Computed values

When the Fe_i defect in RuSi [Pm-3m] is calculated with PBEsol on r2SCAN geometries (remark: not checked against measurements), the dissolution energy of Fe, referenced to bulk Fe is 5.68 eV.
We ran r2SCAN+rVV10 on r2SCAN geometries on interstitial La in amorphous Al3O3N (charge +3, Fermi level at mid-gap, mean over cells' lowest sites) (remark: not checked against measurements; a learned potential made the glass) and found that its E_sol (ref. bulk La) is -2.28 eV and its solution energy with a gas-phase La atom as reference is -6.50 eV.
We ran RPBE on rescaled r2SCAN geometries on iodine trapped by the silicon vacancy in TiSi [Pnma] (I next to 7 Ti and 3 Si, including the vacancy's formation, I taken from HI with release of H2, removed Si referred to the pure element) (remark: not checked against measurements) and found that its dissolution energy neglecting zero-point vibrations is 4.60 eV and its solution energy including r2SCAN zero-point energy is 4.62 eV.
We ran PBEsol on r2SCAN geometries on Nb on Al's site in Ni2Al3 [P-3m1] (the lowest of the inequivalent sites) (remark: not checked against measurements) and found that its dissolution energy of Nb with elemental bulk Nb and Al as reference states is 1.70 eV.
We ran r2SCAN+rVV10 on rescaled r2SCAN geometries on interstitial O in Mo2C [Pbcn] (most stable site, O taken from O2 gas) (remark: not checked against measurements; the lowest interstitial has a host atom off its site, which may take a high barrier to reach; in the undisturbed crystal it would dissolve less, bind to vacancies more strongly and perhaps move faster) and found that its dissolution energy neglecting zero-point vibrations is -0.55 eV and its solution energy including r2SCAN zero-point energy is -0.49 eV.
When the Be_Ti defect in TiSi2 [Fddd] is calculated with PBEsol on r2SCAN geometries (remark: not checked against measurements), the dissolution energy of Be with elemental bulk Be and Ti as reference states is 3.82 eV.
When Ni on Pd's site in Pd2Si [P-62m] (the lowest of the inequivalent sites, rich limits set by the pure elements or spontaneous vacancies, ignoring other compounds) is calculated with PBEsol on r2SCAN geometries (remark: not checked against measurements), the solution energy of Ni under Pd-rich conditions, relative to bulk Ni is 0.31 eV and the solution energy of Ni under Si-rich conditions, relative to bulk Ni is -0.84 eV.
When one Ar atom in amorphous CaMgSi2O6 network (at one cell's lowest site, centred 2.84 Å from the nearest atom of the undisturbed glass, closest contact Ar to O 2.93 Å) is calculated with PBE0-D3(BJ) on r2SCAN+rVV10 geometries (remark: not checked against measurements; a learned potential made the glass), the gas insertion energy E_ins (w.r.t. the free gas, negative for binding) is -0.13 eV.
When one H2 molecule in amorphous Ta3N5 network (at one cell's lowest site, centred 2.43 Å from the nearest atom of the undisturbed glass, closest contact H to N 2.11 Å) is calculated with PBE0-D3(BJ) on r2SCAN+rVV10 geometries (remark: not checked against measurements; a learned potential made the glass; for the intact gas, which may also react with the glass), the gas insertion energy E_ins (w.r.t. the free gas, negative for binding) is 0.09 eV.
We ran RPBE on r2SCAN geometries on Re on Mo's site in MoN [Pnma] (rich limits set by the pure elements or spontaneous vacancies, ignoring other compounds) (remark: not checked against measurements; the perfect host can distort, which makes this less sure) and found that its solution energy of Re under Mo-rich conditions, relative to bulk Re is 1.33 eV and its solution energy of Re under N-rich conditions, relative to bulk Re is 0.89 eV.
We ran r2SCAN meta-GGA on Ge on Al's site in NbAl3 [I4/mmm] (the lowest of the inequivalent sites) (remark: not checked against measurements) and found that its dissolution energy of Ge with elemental bulk Ge and Al as reference states is 0.50 eV.
We ran RPBE on r2SCAN geometries on the Pd_N defect in TaN [P-62m] (rich limits set by the pure elements or spontaneous vacancies, ignoring other compounds) (remark: not checked against measurements; may not be converged with the cell's size) and found that its solution energy of Pd under Ta-rich conditions, relative to bulk Pd is 5.15 eV and its solution energy of Pd under N-rich conditions, relative to bulk Pd is 7.11 eV.
When the Zn_Si defect in CoSi2 [Fm-3m] is calculated with PBEsol on r2SCAN geometries (remark: not checked against measurements), the dissolution energy of Zn with elemental bulk Zn and Si as reference states is 1.45 eV.
When Pt on Hf's site in HfC [Fm-3m] (rich limits set by the pure elements or spontaneous vacancies, ignoring other compounds) is calculated with r2SCAN meta-GGA (remark: not checked against measurements), the solution energy of Pt under Hf-rich conditions, relative to bulk Pt is 4.40 eV and the solution energy of Pt under C-rich conditions, relative to bulk Pt is 2.96 eV.
We ran PBEsol on r2SCAN geometries on amorphous SiO2 (densified) containing one interstitial Co atom (charge +2, Fermi level at mid-gap, mean over cells' lowest sites) (remark: not checked against measurements; the glass is a bond-switching model) and found that its E_sol (ref. bulk Co) is 4.45 eV and its solution energy with a gas-phase Co atom as reference is -1.37 eV.
We ran r2SCAN meta-GGA on the Fe_C defect in ZrC [Fm-3m] (rich limits set by the pure elements or spontaneous vacancies, ignoring other compounds) (remark: not checked against measurements) and found that its solution energy of Fe under Zr-rich conditions, relative to bulk Fe is 4.21 eV and its solution energy of Fe under C-rich conditions, relative to bulk Fe is 5.35 eV.